DFT results

Calculations on Ir2Cu2S3O3 (Cm) with PBEsol+DMFT yield a maximum dynamically screened moment of a d shell in the paramagnetic state of 0.006 Bohr magnetons and a maximum instantaneous local moment of a d shell of 0.310 Bohr magnetons. Calculations on Ca substituting for Ti in β-Al2TiO5 (Cmcm) (1 in 6) with DFT (PBEsol) yield a substitutional energy of 5.25 eV. Calculations on NiBaSi (Cmce, no. 64) with DFT (PBEsol) yield a minimum optical phonon frequency ω_min at the Γ point (imaginary modes negative) of 36.86 cm^-1. Calculations on melilite-type MgBa2Ge2O7 with r2SCAN meta-GGA yield an atomic volume of 16.3 A^3/atom. With rVV10, we obtain for a sheet of TlGeF2Br (P21/m) (1 layer) (remark: doubtful: the cell may not be fully relaxed) a calculated Eg^dir of 2.825 eV. With rMS-RPBEl, we obtain for Bi replacing Si (BiSi) (next to 1 Ge, 4 Si and 5 W) in W3GeSi5 (Fmm2, no. 42) (sublattice concentration 1/15) a mean density of states in a window of roughly ±0.4 eV centred on EF of 0.176 states/eV per atom. Calculations on a (100)-oriented CuThAsO surface (P4/nmm, no. 129) (7.9 Å thick layer) with DFT-LDA (remark: doubtful: it includes the strain energy of another functional's geometry) yield a surface energy of 1.50 J m-2. Calculations on a (100) film of BiInS2 (film thickness ~12 Å, plane indexed on the ordered lattice, Se replacing the outermost S atoms) with r2SCAN meta-GGA (remark: doubtful) yield a WF of 4.51 eV. Calculations on the (001) surface of BaAuGe2 (Cmcm) (4.5 Å film) with r2SCAN meta-GGA yield a WF of 3.10 eV. Calculations on a (110)-oriented Sn4Co surface (Ccce, no. 68) (5.4 Å thick layer) with DFT-LDA yield a WF of 4.55 eV. Calculations on AgCr2S4 (C2/m, no. 12) with r2SCAN meta-GGA yield a unit-cell edge length a of 13.65 Å, a lattice parameter b of 3.494 Å, a length of lattice vector c of 5.969 Å, a ρ_calc of 4.383 g/cm³, a mean NN distance of 2.397 Å and a lattice angle β of the conventional cell of 115.2 degrees. Calculations on a (100)-oriented Ga2InAuLa surface (Imm2, no. 44) (6.5 Å thick layer) with DFT-LDA (remark: doubtful: it includes the strain energy of another functional's geometry) yield a surface energy of 1.19 J m-2. Calculations on a neutral vacancy on the Mo sublattice (VMo) (next to 8 Mo) in Mo3Nb (P4/mmm, no. 123) (simulation box of 32 atoms) with HSE06 hybrid DFT yield a mean density of states in a window of roughly ±0.4 eV centred on EF of 0.549 states/eV per atom. Calculations on Zn2SiO4 (R-3) with r2SCAN+D3(BJ) yield an average electronic part of the relative permittivity of 2.971, a long-wavelength index of refraction (isotropic average) of 1.724 and a birefringence (ne − no) of 0.030. In the lab, Zn2SiO4 (R-3) shows a refractive index of 1.691 (willemite, at 589 nm) and a size of the birefringence of 0.03 (willemite, at 589 nm). With HSE12, we obtain for Cr8N (P42/mnm) a mean density of states in a window of roughly ±0.4 eV centred on EF of 0.472 states/eV per atom. Calculations on InCs2Br5 (I4mm, no. 107) with DFT (PBEsol) yield an atomic volume of 40.2 A^3/atom. With TM, we obtain for a neutral vacancy on the La sublattice (VLa) in Ir2Ta2La (I4/mmm, no. 139) (simulation box of 25 atoms) a mean density of states in a window of roughly ±0.4 eV centred on EF of 0.634 states/eV per atom. With HSE06 hybrid DFT, we obtain for a neutral vacancy on the N sublattice (VN) (site 3 of 4) in ordered Zr0.875Ti0.125N (P4/mmm, no. 123) (32-atom host supercell, chemical potentials taken from the elemental phases) (remark: doubtful: it includes the strain energy of another functional's geometry) a ΔEf of 3.01 eV. Calculations on S replacing As (SAs) (site 1 of 2) in CaAsSe3 (P1, no. 1) (sublattice concentration 1/6) with HSE06 hybrid DFT yield a calculated energy gap between occupied and unoccupied states of 0.469 eV, a total spin magnetic moment of the cell of 1 Bohr magnetons and a maximum local spin moment of 0.245 Bohr magnetons. Calculations on a neutral vacancy on the Ga sublattice (VGa) in GaPt6Nb (P4/mmm, no. 123) (32-atom host supercell, chemical potentials taken from the elemental phases) with MS-B86bl (remark: doubtful: it includes the strain energy of another functional's geometry) yield a ΔEf of 1.96 eV. With HSE12s, we obtain for a (11-20)-oriented AlInSrGe2 surface (P3m1, no. 156) (4.4 Å thick layer) an electron affinity of 3.45 eV. With HISS, we obtain for a (100)-oriented GaIn4P2As3 surface (C2, no. 5) (14.0 Å thick layer) an electron affinity of 3.38 eV. With HSE06+D3(BJ), we obtain for a sheet of CuSe2Cl (P21/c, no. 14) (5 monolayers) an electron affinity of 4.82 eV. Calculations on a (11-20)-oriented V4C2PS surface (P-6m2, no. 187) (6.1 Å thick layer) with PET-OMAD-S (machine-learned potential) yield a surface energy of 2.41 J m-2. With r2SCAN meta-GGA, we obtain for a (010)-oriented Cu2BaTe2 surface (Pnma, no. 62) (6.6 Å thick layer) an electron affinity of 2.74 eV. Calculations on Ag2S (Cmcm) with r2SCAN meta-GGA yield a calculated maximum bandgap in the neighbourhood of the Fermi energy of 1.526 eV and a calculated energy gap between occupied and unoccupied states of 1.526 eV. Measurements on Ag2S (P21/c) find a band gap of 1.1 eV (approximate). Calculations on a (100)-oriented Ag2FeLa5 surface (Pbam, no. 55) (9.1 Å thick layer) with DFT (PBEsol) yield a mean density of states in a window of roughly ±0.2 eV centred on EF of 1.076 states/eV per atom. Calculations on Fe replacing Ga (FeGa) (site 2 of 3) in AlGa3In3As7 (Cm, no. 8) (sublattice concentration 1/9) with HSE06 hybrid DFT (remark: doubtful: it includes the strain energy of another functional's geometry) yield a substitutional energy of 1.30 eV. Calculations on a neutral vacancy on the Ga sublattice (VGa) (site 2 of 2) in Al2Ga2BAs5 (R3m, no. 160) (40-atom host supercell, chemical potentials taken from the elemental phases) with HSE06 hybrid DFT (remark: doubtful: it includes the strain energy of another functional's geometry) yield a ΔEf of 3.73 eV. Calculations on a (001)-oriented SC16 GaAs surface (Pa-3, no. 205) (6.9 Å thick layer) with DFT (PBEsol) yield a calculated Eg^dir of 1.551 eV. As measured, bulk GaAs (cubic, F-43m) has a band gap of 1.42 eV (direct). Calculations on AlCo2Zr (Pm-3m, no. 221) with WC yield a mean density of states in a window of roughly ±0.4 eV centred on EF of 0.733 states/eV per atom, a near-EF spin polarization of 9.44 % and a maximum local spin moment of 0.551 Bohr magnetons. With vdW-DF-cx, we obtain for a neutral vacancy on the Ti sublattice (VTi) (next to 1 Ir, 4 Rh and 9 Ti) in RhIrTi4 (P4/mmm, no. 123) (simulation box of 24 atoms) a mean density of states in a window of roughly ±0.4 eV centred on EF of 0.851 states/eV per atom.